Computed values

Task: estimate the r²SCAN + T-matrix and Boltzmann transport result for P on O's site in monoclinic HfO2 (P21/c) (threefold O site, charge +1, P relaxed off the site, like an interstitial beside a vacancy, no free-carrier scattering, 1e20 defects/cm³) (remark: this method missed its lab check on dopants that give free carriers; the defect's scattering is probably a little low; the host's anharmonic force constants fit less well than usual).
Answer: average rate of phonon scattering by defects at 1.5 THz 7.9 ns⁻¹, average rate of phonon scattering by defects at 2 THz 33 ns⁻¹, average rate of phonon scattering by defects at 3 THz 75 ns⁻¹, average rate of phonon scattering by defects at 4 THz 87 ns⁻¹, average rate of phonon scattering by defects at 6 THz 130 ns⁻¹ and average rate of phonon scattering by defects at 8 THz 130 ns⁻¹

Q: What does RPBE//r²SCAN+rVV10 give for the reaction 1/2 S2(g) → S(surface) on originally adsorbate-free NiSi(010) (space group setting Pnma, shortest cell edge b) after an uptake of 14.2 S atoms/nm² (1.13 nm² slab cell) (remark: not checked against measurements; a rebuilt layer, which a real surface needn't reach; the starting surface has a lower form)?
A: The mean energy of reaction for building up this coverage from zero is -1.43 eV and the avg. reaction energy, initial coverage 10.6 nm⁻², final coverage as stated is -1.39 eV.

Q: What does binary-encounter-Bethe (BEB) theory on G0W0 levels//ωB97X-D3(BJ) give for gaseous CF3O (name: trifluoromethoxy radical) (remark: not checked against measurements)?
A: The total electron-impact ionization cross section at 15 eV is 0.0199 Å², the total electron-impact ionization cross section at 20 eV is 0.579 Å², the total electron-impact ionization cross section at 30 eV is 2.39 Å², the total electron-impact ionization cross section at 50 eV is 4.61 Å², the total electron-impact ionization cross section at 70 eV is 5.64 Å² and the total electron-impact ionization cross section at 100 eV is 6.17 Å².

Task: estimate the r²SCAN ΔSCF result for a Ga atom (with a share of the trapped electrons; neighbours O at 1.91, 1.98 and 1.98 Å; nearest metal Ga at 2.54 Å; 1.79 Å from the defect) at an O vacancy holding one H (charge -1; as H on metal; the missing O was bonded to 1 In and 2 Ga; nearest metals Ga at 1.7 Å, Ga at 1.8 Å, In at 2.4 Å, Zn at 2.8 Å and Zn at 3.2 Å) in amorphous InGaZnO4 (a-InGaZnO4) (remark: not checked against measurements; a learned potential made the glass; metals trap two of the electrons, and in HSE06 such forms are almost never as stable as charge +1; without the cell's charged background, about 0.2 eV higher per unit of positive charge).
Answer: ΔE_B(Ga 2p) with respect to the pristine-film Ga average -0.33 eV

Task: estimate the r²SCAN+rVV10 result for an N atom (in CuH3N2; bonded to 2 H and N; donating an H bond to O) of the adsorbed product of the step O-Cu(hfac)* + N2H4 → O-Cu(NHNH2)* + Hhfac (earlier: Cu(hfac)2 binds at O-H and loses hfac as Hhfac) on (101)-oriented α-cristobalite SiO2 with a single-silanol surface concentration of 4.9 × 10¹⁴ cm⁻² (adsorbed at a surface density of 0.61 × 10¹⁴ per cm²) (remark: the product may have lower forms).
Answer: shortest N–H bond 1.01 Å, N-H bond length (max) 1.02 Å, N-N bond distance 1.34 Å, H···O distance of the donated hydrogen bond 2.09 Å and Δz above the uppermost heavy atom of the adsorbate-free surface 1.4 Å

Q: What does LC-ωPBE-D3(BJ)/SMD//B3LYP-D4 give for the reaction of the H2F3⁻ anion with Si(OH)F2–OSiH3 (model compound for SiO2) that cleaves the Si–O linkage in water (plus 3 explicit H2O, etchant conc. 1 M, proceeding associatively) (remark: this method missed its lab check)?
A: The Gibbs energy change from the separated reactants to the first intermediate (adduct) at 25 °C is 3.4 kJ mol⁻¹.

Task: estimate the RPBE on r²SCAN geometries result for lanthanum diffusion via vacancies in TiSi (Pnma, #62) (Si-site substitution plus Si vacancy, b < c < a cell convention) (remark: not checked against measurements; activation energies built on it missed their lab check).
Answer: diffusion barrier along [010] 2.86 eV, upper bound on the migration barrier within the (100) plane 4.38 eV, upper bound on the barrier to 3D long-range migration, E_m 4.44 eV and maximum saddle-point energy of the dopant-moving jumps, with the lowest dopant–vacancy pair as zero 2.86 eV

Q: What does r²SCAN+rVV10 give for the etch step *TiBr3 + HBr(g) → *TiBr3-Br + H (on 1 O), where Br is shared with Ti (HBr splitting its H-Br bond; once the site has reacted with 3 HBr) on clean anatase TiO2(001) (1.28 nm² slab cell) (remark: not checked against measurements; other bonds change too; the product isn't quite the equation's; the surface is metastable, as it has a lower form)?
A: The reaction energy relative to the separated reactants is -0.87 eV.

Task: estimate the TASK result for interstitial H near the SiO2/GaN(1-100) interface (depth of 3.5 Å in amorphous SiO2 from interface 2, 1 O neighbor(s) in charge state +1, 1 Si neighbor(s) in charge state -1) (remark: one site in one model; a metastable level in HSE06; the same calculation in HSE06 missed its lab check).
Answer: E_t − E_v (0/-1), GaN 0.39 eV

Q: What does rev-vdW-DF2 give for the reaction Hf(MeCp)(CH3)* → Hf(CH3)* + (MeCp)* on Si-terminated HfSi(210) (axes b < c < a)?
A: The transition-state Hf–C bond length for the bond being broken is 2.54 Å, the rigid-slab imaginary frequency at the first-order saddle point, given as a positive number is 71 cm-1, the net Bader charge of the adsorbate at the transition state is -0.13 e and the ZPE difference between transition state and initial state is -0.07 eV.

Task: estimate the r²SCAN on HSE06 geometries result for N on O's site next to Si on Y's site in cubic Y2O3 (Ia-3) (charge +3, spin 1/2, on the Y site with 6 O at a mean 2.28 Å, about C1 symmetry, nucleus: Y with 6 O at 2.17 to 2.66 Å, 3.48 Å from the atom with the most spin).
Answer: atomic spin population (Voronoi partitioning) 0.005 electrons

Task: estimate the optB88-vdW//rev-vdW-DF2 result for the reaction ScCp2Cl(g) + 5 Al(CH3)3(g) + 1/2 H2(g) → Al3Sc(s) + AlCp(g) + AlCl(g) + CpH(g) + 15 CH3(g) (remark: this method missed its lab check, putting depositions too far uphill).
Answer: electronic energy of reaction 30.41 eV, Gibbs free energy of reaction at 200 °C and 1 bar partial pressure of each gas 21.77 eV, Gibbs free energy of reaction at 300 °C and 1 bar partial pressure of each gas 20.24 eV and Gibbs free energy of reaction at 400 °C and 1 bar partial pressure of each gas 18.74 eV

Task: estimate the RPBE//rev-vdW-DF2 result for the reaction CH2C(C)CH* → CH2CC* + CH* on Al/Cu-terminated θ-CuAl2(101).
Answer: activation energy from the adsorbed reactant 1.46 eV

Q: What does HSE06 on r²SCAN+rVV10 geometries give for calcium and hafnium co-doped Al0.67Sc0.33N, hexagonal BN-like polymorph with planarity enforced, 8.33% and 8.33% of cation sites respectively (cell and ions relaxed to zero stress, single Al24Sc16Hf4Ca4N48 SQS cell) (remark: this method missed its lab check)?
A: The computed band gap (counting any defect levels) is 2.20 eV.

Task: estimate the RPBE//rev-vdW-DF2 result for the Co(CO)3(NO)* → Co(CO)3* + NO* step on a mixed Co/Si-terminated CoSi(100) slab carrying 2.6 co-adsorbed N(CH3)2 per nm² (slab cell with a surface area of 1.17 nm²) (remark: a pose with a barely broken bond is lower; an adsorbed state may be short-lived; it may split as it lands; the layer rearranges into a higher form than its reference, and a lower one may exist; no saddle, as the path falls straight to the products; the top lies below the separated reactants or products).
Answer: maximum energy along the proposed reaction path, relative to the adsorbed reactant -0.08 eV

Q: What does DFT-r2SCAN give for vacancy-mediated hafnium diffusion on the gallium sublattice in cubic GaP (path: the lowest for long-range travel, charge -2) (remark: a rival form or path lies close; not checked against measurements)?
A: The minimum eigenvalue of ΔP_ij = P_ij(saddle) − ⟨P_ij(ground state)⟩, averaged over orientations, P being the elastic dipole tensor (positive for expansion) is -1.6 eV, the middle eigenvalue of ΔP = P_saddle − ⟨P_ground state⟩, with ⟨ ⟩ the average over orientations (positive for lattice expansion) is 3.7 eV and the max. principal value of the migration dipole tensor, transition state minus orientational average of the ground state (> 0 for expansion) is 8.2 eV.